Calculated properties

4H-SiC (space group No. 186), P atom occupying a Si lattice site, Wyckoff position 2a at (0, 0, 0), chemical potentials most favourable to the defect by r2SCAN with HSE06 band edges (remark: further charges may be stable) → formation energy at the VBM for charge state +1 -1.39 eV, formation energy at the VBM for charge state 0 1.71 eV
BaW2TeO9 (space group P21), O vacancy, site 2a at 0.21 0.68 0.06 by DD-RSH-CAM → (2+/+) level relative to the valence band maximum 3.92 eV, (2+/+) level's depth below the conduction band minimum 1.85 eV, (+/0) level relative to the valence band maximum 4.42 eV, (+/0) level's depth below the conduction band minimum 1.35 eV, (0/-) level relative to the valence band maximum 4.73 eV, (0/-) level's depth below the conduction band minimum 1.04 eV
B1 SrS, Li atom occupying a Sr lattice site by r2SCAN+rVV10 with HSE06 band edges → 0–0 transition energy for electron capture starting from charge state 0 2.81 eV, E$_{rel}$ (e⁻ capture at q = 0) 0.55 eV, mean phonon energy of the q → q − 1 electron-capture transition with q = 0 26 meV, lower bound on the HR factor for electron capture at charge 0 21.3, classical NMP barrier (e⁻ capture, initial charge state 0) 2.32 eV, vertical emission energy for radiative electron capture by the 0 state 2.26 eV
ordered BaTe$_{0.5}$Se$_{2.5}$ (001) surface (space group No. 8), top layer Se, then Ba, from the bulk band edges by r2SCAN+rVV10 → electron affinity (EA) 3.78 eV
AlNb$_4$Te$_4$Se$_4$ (311) surface (space group No. 216), top layer TeSe (out of TeSe$_2$), then Al, from the bulk band edges by hybrid DFT (HSE06) → ionisation energy 5.48 eV
orthorhombic YF$_3$, B$_\text{i}$ migration, singly negative, unpaired electrons: 2 by DFT (r2SCAN) (remark: In HSE06 the form with 0 unpaired electrons is 0.13 eV lower, and its own barrier is 1.29 eV; this method missed its lab check) → migration energy within the (1 0 0) plane 1.22 eV
IrSiS (space group P21/c), As on S's site, in the growth that favours it most by r2SCAN with HSE06 band edges (remark: further charges may be stable) → formation energy at the VBM for charge state 0 1.78 eV, formation energy at the VBM for charge state -1 2.04 eV
melilite-type Ca$_2$BeSi$_2$O$_7$ (101) surface, top layer O, then Ca, 2 O, Si and BeO, from the bulk band edges by DFT (r2SCAN) → electron affinity (EA) 1.04 eV